Calculated properties

According to MACE-MPA-0 (machine-learned potential), vacancy-ordered double perovskite Cs2SnCl6 has a formation enthalpy of -1.66 eV atom⁻¹.

According to r2SCAN meta-GGA, B1 In1 N1 P1 [P3m1, no. 156] has a formation enthalpy of -0.24 eV atom⁻¹.

According to PET-MAD-S 1.6 (machine-learned potential), C1 Nb1 Ta1 [P31m, no. 157] has a formation enthalpy of -0.66 eV atom⁻¹.

At the PET-OMat-S (machine-learned potential) level, ordered W0.5Mo0.5S2 [Pm, no. 6] (remark: doubtful: it includes the strain energy of another functional's geometry) shows a formation enthalpy of -0.83 eV atom⁻¹.

According to SevenNet-l3i5+D3(BJ) (machine-learned potential), As1 F6 K1 Rb2 [Fm-3m, no. 225] has a formation enthalpy of -2.64 eV atom⁻¹.

At the SCAN level, YV6Sn6 [P6/mmm] (remark: doubtful: it includes the strain energy of another functional's geometry) shows a formation enthalpy of -0.31 eV atom⁻¹.

According to PET-OMat-S (machine-learned potential), a free-standing 2D crystal of ordered HfSe0.75S1.25 [Cm, no. 8] (1 layer) (remark: doubtful: it includes the strain energy of another functional's geometry) has a formation enthalpy of -1.50 eV atom⁻¹.

At the r2SCAN meta-GGA level, Co2 Fe1 In2 Ni1 Zr4 [Amm2, no. 38] (remark: doubtful: it includes the strain energy of another functional's geometry) shows a formation enthalpy of -0.28 eV atom⁻¹.

At the PET-OMAD-S (machine-learned potential) level, Ge5 Si1 [Imm2, no. 44] shows a formation enthalpy of 0.01 eV atom⁻¹.

At the revTPSS level, Pb1 S1 Se1 Sn1 [R3m, no. 160] (remark: doubtful: it includes the strain energy of another functional's geometry) shows a formation enthalpy of -0.52 eV atom⁻¹.

In experiments on PbTe (Fm-3m), the formation enthalpy is -73.2 kJ/mol (B1, 298 K). According to r2SCAN meta-GGA, rock-salt PbTe [Fm-3m] (remark: doubtful: it includes the strain energy of another functional's geometry) has a formation enthalpy of -0.52 eV atom⁻¹.

At the DFT-LDA level, Hf2ZrSnO8 [Cm] (remark: doubtful: it includes the strain energy of another functional's geometry) shows a formation enthalpy of -3.40 eV atom⁻¹.

At the DFT (PBE) level, Re1 S4 W1 [Pm, no. 6] (remark: doubtful: it includes the strain energy of another functional's geometry) shows a formation enthalpy of -0.52 eV atom⁻¹.

Experimentally, Cl1 Na1 (Fm-3m) has a formation enthalpy of -411.15 kJ/mol (halite, 298 K). According to r2SCAN meta-GGA, Cl1 Na1 (remark: doubtful: it includes the strain energy of another functional's geometry) has a formation enthalpy of -2.09 eV atom⁻¹.

According to DFT (PBEsol), ordered GeS1.5Se0.5 [R-3m, no. 166] has a formation enthalpy of -0.22 eV atom⁻¹.

According to r2SCAN meta-GGA, ThPd [Pnma] has a formation enthalpy of -0.78 eV atom⁻¹.

At the vdW-DF-cx level, a free-standing 2D crystal of rhombohedral MoS2 (1 layer) (remark: doubtful: it includes the strain energy of another functional's geometry) shows a formation enthalpy of -1.00 eV atom⁻¹.

At the PET-MAD-S 1.6 (machine-learned potential) level, ordered Ta0.5Nb0.5C [C2/m, no. 12] shows a formation enthalpy of -0.72 eV atom⁻¹.

According to DFT (PBE), Ag1 Au2 Cu1 Sn2 [Immm, no. 71] has a formation enthalpy of -0.08 eV atom⁻¹.

At the r2SCAN meta-GGA level, Al3GaAs4 [P-43m] shows a formation enthalpy of -0.59 eV atom⁻¹.

According to rev-vdW-DF2, Nb1 S3 Se4 Te1 W3 [Cm, no. 8] has a formation enthalpy of -0.70 eV atom⁻¹.

At the PET-MAD-S 1.6 (machine-learned potential) level, ordered Hf0.5Ti0.5Si [Pmc21, no. 26] shows a formation enthalpy of -0.80 eV atom⁻¹.

According to DFT (PBE), ordered Mg0.375Zn0.625Te [Cm, no. 8] has a formation enthalpy of -0.60 eV atom⁻¹.

According to DFT (PBE), Ga2AlIn3P4As2 [Cm] (remark: doubtful: it includes the strain energy of another functional's geometry) has a formation enthalpy of -0.32 eV atom⁻¹.